Within r²SCAN, a (010)-oriented surface of orthorhombic Ti$_2$B$_3$ (Cmcm, no. 63) is found to have an E$_{surf}$ of 2.47 J/m².
orthorhombic Gd$_3$CuO$_6$ (Amm2, no. 38) was studied in r2SCAN+U (remark: the magnetic order is undecided), where its net magnetic moment μ equals 0.70 Bohr magnetons per atom.
Within HSE, monoclinic AsN$_9$ (P2$_1$/c, no. 14) is found to have a V/N of 18.4 Å3/atom.
Within HSE, monoclinic BaCuSiTe$_3$ (Pc, no. 7) (temperature: 300) is found to have a c-axis lattice thermal conductivity at 300 K from the Boltzmann transport equation with HSE06 of 0.27 W m⁻¹ K⁻¹.
A (301)-oriented surface of tetragonal Hf$_2$Ni (I4/mcm, no. 140) (no spin) was studied in r²SCAN, where its electron work function equals 3.76 eV.
A (310)-oriented surface of tetragonal Nb$_4$CoSi (P4/mcc, no. 124) (no spin) was studied in r²SCAN, where its E$_{surf}$ equals 2.80 J/m².
rhombohedral Lu$_6$WO$_{12}$ (R-3, no. 148) was studied in r²SCAN, where its lattice thermal conductivity along the most conductive direction at 300 K (BTE, r2SCAN) equals 4.72 W m⁻¹ K⁻¹.
A (10-11)-oriented surface of trigonal CdZrN$_2$ (P3m1, no. 156) was studied in r²SCAN (remark: may be polar), where its E$_{surf}$ equals 1.35 J/m².
Within G₀W₀@r2SCAN, tetragonal Ba$_2$Ca$_2$Sb$_2$S (I4/mmm, no. 139) is found to have a G₀W₀ valence-band complexity factor of 2.2, a G0W0 hole effective mass along the lightest direction of 0.26 m_e, a maximum directional hole effective mass (G₀W₀) of 1.47 m_e, an assured G₀W₀ valence-band complexity factor of 2.1 and an assured DOS mass m$_d$* for holes from G₀W₀ of 0.55 m_e.
Within Meep, on r2SCAN, cubic Ba$_2$ZnTeO$_6$ (Fm-3m, no. 225) (gap: own, wavelength: 532, pitch: 239, height: 266) is found to have an efficiency η of a metalens zone (λ = 532 nm) of 30.1 %.
Within r2SCAN+rVV10, the (211) surface of CuBC4N4 (P-43m) is found to have an E$_{surf}$ of 0.47 J/m².
Within HSE, orthorhombic CuInTeS (I2$_1$2$_1$2$_1$, no. 24) is found to have a BTE-calculated a-axis lattice thermal conductivity κ$_L$ at T = 300 K at the HSE06 level of 4.95 W m⁻¹ K⁻¹, a κ$_L$ along b at 300 K (BTE, HSE06) of 4.60 W m⁻¹ K⁻¹, a c-axis lattice thermal conductivity at 300 K from the Boltzmann transport equation with HSE06 of 4.24 W m⁻¹ K⁻¹, a phonon MFP at 50% of cumulative κ$_L$ at 300 K from the HSE06 Boltzmann transport equation of 92.0 nm, a Tr(κ$_L$)/3 of the isotope-pure crystal at 300 K from the phonon Boltzmann equation with HSE06 of 4.63 W m⁻¹ K⁻¹ and a four-phonon scattering fraction for heat-carrying phonons at 300 K (BTE, HSE06) of 16.1 %.
The (24-1) surface of Hf2Zr2C3 (C2/c) was studied in r²SCAN, where its E$_{surf}$ equals 1.95 J/m².
Within r2SCAN, from the optical spectrum, L10 PdCd (wavelength: 633, thickness: 10) is found to have a free-carrier plasma frequency ω$_p$ of 7.23 eV.
Within r2SCANh, monoclinic Zn$_2$Sn$_2$AsP$_3$ (C2, no. 5) is found to have a clamped-ion dielectric permittivity ε(∞) of 10.21, a lowest Γ-point optical vibrational wavenumber of 81 cm^-1 and an ω$_{max}$(Γ) with LO–TO splitting of 361 cm^-1.
monoclinic TiNb$_5$C$_5$ (C2/m, no. 12) was studied in r²SCAN, where its bulk modulus equals 269 GPa.